According to optB88-vdW//rev-vdW-DF2, the reaction Ru(C6H6)(chd)* → Ru(C6H6)* + chd* on Ru(10-15) precovered with 5.9 CO per nm² (1.69 nm² cell, chd: 1,3-cyclohexadiene) (remark: the same calculation in rev-vdW-DF2 missed its lab check on clean surfaces' barriers; an adsorbate's ring lies on the surface, and has nearly left its metal; the barrier may be too high, as the path starts above the reactants' lowest state; DFT didn't follow the whole path) has an activation barrier from the adsorbed reactant of 1.96 eV.